DFT results

According to r2SCAN+D3(BJ)-ATM, Zr2Sn (P63/mmc) has a V/N of 21.8 A^3/atom.
According to HSE06 hybrid DFT, the (11-20) surface of IrCo₃Ni₂ (P3m1) (thickness t = 7.7 Å) (remark: doubtful: it includes the strain energy of another functional's geometry) has a γ_surf of 1.86 J/m^2.
According to SOGGA, silver incorporated on the manganese sublattice (next to 3 Br and 3 Cl) in Mn₂Cl₂BrI (Cm) (substituted fraction x = 1/8) (remark: doubtful: the moment doesn't fit the electron count, so bands are partly filled on this k-mesh) has a net spin magnetization integrated over the cell of 4.704 Bohr magnetons and a largest single-site spin moment (m_max) of 4.354 Bohr magnetons.
According to DFT (PBEsol), silicon incorporated on the antimony sublattice in U₃Pd₃Sb₄ (I-43d) (substituted fraction x = 1/16) has a cell parameter a of 9.554 Å, a ⟨d⟩ from the doped site to its 3 NNs of 2.529 Å and a relative variation of the volume per atom of -1.044 %.
According to SG4, a neutral vacant germanium site (next to 4 Cu and 4 Ta) in TaCuGe₂ (P4/nmm) (32-atom supercell) has a N(E) within ~0.4 eV of E_F of 0.285 states/eV per atom.
According to HSE06 hybrid DFT, the (010) surface of Nb₂Te₃ (P2₁/m) (thickness t = 3.6 Å) has a calculated lowest direct band-gap energy E_dir of 0.451 eV.
At the r2SCAN meta-GGA level, BaPdGa (P6₃/mmc) shows a cell parameter a of 4.399 Å and a lattice constant c of 9.773 Å.
At the DFT-LDA level, the (11-20) surface of IrRhNi2Al4 (R-3m) (10.4 Å film) shows a work function of 5.10 eV.
At the r2SCAN meta-GGA level, Fr3KBrCl3 (Amm2) shows a bulk modulus B_0 of 14 GPa.
At the DFT (PBEsol) level, Li substituting for Ga in SrMgZnGa2 (I-4m2) (1 in 10) shows a N(E) within ~0.4 eV of E_F of 0.463 states/eV per atom.
According to HSE06 hybrid DFT, aluminum incorporated on the mercury sublattice (site 1 of 2) in CdHgSe₂ (P1) (substituted fraction x = 1/8) has a ΔE_sub of -0.85 eV.
According to r2SCAN meta-GGA, Pb₃Hg₃SeTe₂S₃ (Cm) has an E_form of -0.28 eV atom⁻¹.
According to GAM, S substituting for N (next to 3 Sc and 3 Ti) in Sc2Ti2N3 (P-1) (1 in 15) has a N(E) within ~0.4 eV of E_F of 0.410 states/eV per atom.
At the HSE06 hybrid DFT level, the (100) surface of AgBGeO₄ (I-4) (thickness t = 4.9 Å) shows a γ_surf of 0.40 J/m^2.
According to DFT (PBEsol), a neutral vacant antimony site in La₂Sb (P4/nmm) (24-atom supercell) has a N(E) within ~0.4 eV of E_F of 1.344 states/eV per atom.
According to AM05, Ti₃Se₄ (P6₃/m) has a N(E) within ~0.4 eV of E_F of 0.619 states/eV per atom.
At the HSE06 hybrid DFT level, the (110) surface of ZrAgZn₂ (Fm-3m) (thickness t = 6.8 Å) shows a work function of 4.24 eV.
According to DFT (PBEsol), Nb substituting for Sn in Cu3Sn (P63/mmc) (1 in 6) has a N(E) within ~0.4 eV of E_F of 0.351 states/eV per atom.
According to SevenNet-0 (machine-learned potential), a neutral vacant indium site in InSb₂O₄Br (P4/mmm) (vs. pure elements, 32 atoms/cell) has a defect formation enthalpy ΔH_f of 4.86 eV.
According to HSE12, the (110) surface of Fe₄Pd₅ (I4/mmm) (thickness t = 11.3 Å) (remark: doubtful: the cells may be in different spin or electronic states, so their differences needn't come from the stated change) has a net spin moment of 1.69 μB per atom.
According to HSE06 hybrid DFT, the (110) surface of HfZrAg (I4mm) (9.0 Å film) has a N(E) within ~0.2 eV of E_F of 0.960 states/eV per atom.
At the DFT-LDA level, HfPt₂NiSi₄ (Pm) shows a N(E) within ~0.4 eV of E_F of 0.350 states/eV per atom.
At the HSE06 hybrid DFT level, the (100) surface of WAg (Cmme) (thickness t = 9.4 Å) shows a calculated E_g of 0.00 eV.
At the PBE0 level, bromine incorporated on the sulfur sublattice in zincblende BeS (6.25% Br doping) (remark: doubtful) shows a net spin magnetization integrated over the cell of 0.250 Bohr magnetons and a largest single-site spin moment (m_max) of 0.012 Bohr magnetons.
According to optB88-vdW, the (101) surface of Ta2WSi2 (P4/mbm) (12.4 Å film) has a calculated E_g of 0.00 eV.
According to r2SCAN meta-GGA, AlBPSb (P3m1) has an elastic stiffness c44 of 46.88 GPa, a Poisson's ratio (Hill) of 0.218, an isotropic aggregate V_P of 6.631 km/s, a transverse acoustic velocity v_T in polycrystalline form of 3.980 km/s and a Debye temperature from elastic constants of 486.7 K.
At the r2SCAN+D3(BJ) level, mercury incorporated on the gallium sublattice (site 1 of 3) in InGa₃Te₃Se (P3m1) (substituted fraction x = 1/12) (remark: doubtful) shows a ΔE_sub of 1.14 eV.
At the HSE06 hybrid DFT level, the (100) surface of Nb₆VPt (I4/mmm) (thickness t = 6.8 Å) shows a work function of 4.50 eV.
According to DFT (PBEsol), Pd₃CoPtNi₇ (Pmm2) has a cell parameter a of 3.659 Å, a unit-cell parameter b of 3.668 Å, a lattice constant c of 10.71 Å, a density of 11.37 g/cm^3, a mean nearest-neighbour distance of 2.538 Å and an average bond length from Co to its 12 closest atoms of 2.574 Å.
At the PET-OMat-S (machine-learned potential) level, the (100) surface of Au₃Ag₄In₂ (C2/m) (thickness t = 8.8 Å) shows a γ_surf of 0.75 J/m^2.
According to DFT (PBEsol), the (110) surface of Ra2TlTaO6 (Fm-3m) (12.0 Å film) has a γ_surf of 1.06 J/m^2.
At the r2SCAN meta-GGA level, the (001) surface of Ca₂MnN₃ (P-1) (thickness t = 11.5 Å) shows a largest single-site spin moment (m_max) of 0.895 Bohr magnetons.